Simulation summary

TiCoAl2 (P4/mmm) by LDA (remark: doubtful: it includes the strain energy of another functional's geometry) -> enthalpy of formation -0.52 eV atom⁻¹
BaSe (P6_3/mmc) by r2SCAN -> Voigt–Reuss–Hill shear modulus 20.13 GPa, E_VRH 51.19 GPa, elastic stiffness constant C11 57.68 GPa, elastic stiffness constant C12 27.59 GPa, elastic stiffness constant C13 20.07 GPa